Calculations on EuBi₂ [#141] with r2SCAN yield a ρ_calc of 9.85 g/cm³, a formation energy with respect to competing phases of 9 meV atom⁻¹, a cohesive energy E_c of 2.97 eV atom⁻¹ and a density of states at the Fermi level of 0.47 per eV per atom.
In the lab, PbSiO3 (alamosite, monoclinic, P2/c) shows a density of 6.49 g/cm³. With r2SCAN+rVV10, we obtain for PbSiO3 [Pbcm] a ρ_calc of 7.10 g/cm³, a formation energy with respect to competing phases of 82 meV atom⁻¹ and a cohesive energy E_c of 5.62 eV atom⁻¹.
Calculations on RbSrCaCl₅ [#14] with r2SCAN+rVV10 yield a ρ_calc of 3.08 g/cm³, a formation energy with respect to competing phases of -5 meV atom⁻¹ and a cohesive energy E_c of 4.20 eV atom⁻¹.
With r2SCAN+rVV10, we obtain for TaNiGa [#63] (ISPIN = 1) a ρ_calc of 12.58 g/cm³, a cohesive energy E_c of 5.83 eV atom⁻¹ and a density of states at the Fermi level of 0.74 per eV per atom.
Calculations on SrMo₂O₇ [#13] with r2SCAN yield a ρ_calc of 3.37 g/cm³ and a cohesive energy E_c of 5.73 eV atom⁻¹.
Calculations on magnesium silicon arsenide [#112] with r2SCAN yield a ρ_calc of 3.59 g/cm³, a formation energy with respect to competing phases of 53 meV atom⁻¹ and a cohesive energy E_c of 3.40 eV atom⁻¹.
When LiGaO2 (orthorhombic, Pna21) is measured, the density is 4.175 g/cm³. Calculations on α-lithium gallate [#166] with r2SCAN yield a ρ_calc of 5.13 g/cm³, a formation energy with respect to competing phases of 38 meV atom⁻¹ and a cohesive energy E_c of 4.70 eV atom⁻¹.
With PBE, we obtain for sodium orthostannate [#2] a ρ_calc of 3.30 g/cm³, a formation energy with respect to competing phases of 23 meV atom⁻¹ and a cohesive energy E_c of 3.74 eV atom⁻¹.
With r2SCAN, we obtain for TlSiTe₂ [#14] a ρ_calc of 5.52 g/cm³ and a cohesive energy E_c of 3.07 eV atom⁻¹.
Calculations on K₈Li₈Cd₃S₁₁ [#160] with r2SCAN+rVV10 yield a ρ_calc of 2.59 g/cm³, a formation energy with respect to competing phases of 33 meV atom⁻¹ and a cohesive energy E_c of 3.24 eV atom⁻¹.
As measured, GeSe (Pnma) has a density of 5.52 g/cm³ (orthorhombic) and a cohesive energy of 642 kJ/mol (heats of formation). Calculations on α-germanium selenide with r2SCAN+rVV10 yield a ρ_calc of 5.37 g/cm³, a formation energy with respect to competing phases of 24 meV atom⁻¹ and a cohesive energy E_c of 3.60 eV atom⁻¹.
With PBE, we obtain for Cr₃AsN [#140] a ρ_calc of 7.11 g/cm³, a formation energy with respect to competing phases of 13 meV atom⁻¹, a cohesive energy E_c of 4.43 eV atom⁻¹ and a density of states at the Fermi level of 0.67 per eV per atom.
Calculations on MgB2O4 [Ama2] with r2SCAN yield a ρ_calc of 3.25 g/cm³ and a cohesive energy E_c of 6.34 eV atom⁻¹.
With r2SCAN+U, we obtain for RbCoCrF₆ [#216] a ρ_calc of 4.06 g/cm³ and a formation energy with respect to competing phases of 39 meV atom⁻¹.
With r2SCAN, we obtain for Sr₂As₂O₂Se₃ [#5] a ρ_calc of 4.71 g/cm³, a formation energy with respect to competing phases of 20 meV atom⁻¹ and a cohesive energy E_c of 4.11 eV atom⁻¹.
In the lab, BeBr2 (Ibam) shows a density of 3.465 g/cm³ (orthorhombic, 298 K) and a cohesive energy of 208.2 kcal/mol (298 K). Calculations on beryllium bromide [#72] with r2SCAN+rVV10 yield a ρ_calc of 3.57 g/cm³, a formation energy with respect to competing phases of -1137 meV atom⁻¹ and a cohesive energy E_c of 3.42 eV atom⁻¹.
With r2SCAN, we obtain for KVB₂O₆ [#9] a ρ_calc of 2.77 g/cm³ and a cohesive energy E_c of 6.03 eV atom⁻¹.
With PBE, we obtain for L12 TaRh₃ [#221] a ρ_calc of 13.80 g/cm³, a formation energy with respect to competing phases of -177 meV atom⁻¹, a cohesive energy E_c of 6.94 eV atom⁻¹ and a density of states at the Fermi level of 0.52 per eV per atom.
Experiment gives LiF (Fm-3m) a cohesive energy of 849 kJ/mol (enthalpy of atomization). Experiment gives LiF (rock-salt, Fm-3m) a density of 2.6 g/cm³. Calculations on lithium fluoride [#136] with r2SCAN yield a ρ_calc of 2.10 g/cm³, a formation energy with respect to competing phases of 44 meV atom⁻¹ and a cohesive energy E_c of 4.36 eV atom⁻¹.
Calculations on Lu₃O₃ClF₂ [#164] with PBE yield a ρ_calc of 7.73 g/cm³, a formation energy with respect to competing phases of 24 meV atom⁻¹ and a cohesive energy E_c of 6.37 eV atom⁻¹.
Measurements on SmFeO3 (Pnma) find a density of 7.257 g/cm³ (perovskite, from unit-cell volume). With HSE06, we obtain for orthorhombic perovskite samarium orthoferrite a ρ_calc of 7.27 g/cm³ and a formation energy with respect to competing phases of -5 meV atom⁻¹.
With r2SCAN, we obtain for YMg₂Rh₄Bi [#123] a ρ_calc of 9.38 g/cm³, a cohesive energy E_c of 4.53 eV atom⁻¹ and a density of states at the Fermi level of 0.25 per eV per atom.
Measurements on ZnGa2S4 (I-4) find a density of 3.8 g/cm³ (defect chalcopyrite, structure assignment uncertain). Calculations on defect chalcopyrite zinc thiogallate [#82] with r2SCAN+rVV10 yield a ρ_calc of 3.84 g/cm³, a formation energy with respect to competing phases of -32 meV atom⁻¹ and a cohesive energy E_c of 3.76 eV atom⁻¹.
Calculations on MoFeCo₄Ga₂ [#166] with r2SCAN yield a ρ_calc of 9.10 g/cm³, a formation energy with respect to competing phases of 24 meV atom⁻¹, a cohesive energy E_c of 4.52 eV atom⁻¹ and a density of states at the Fermi level of 0.33 per eV per atom.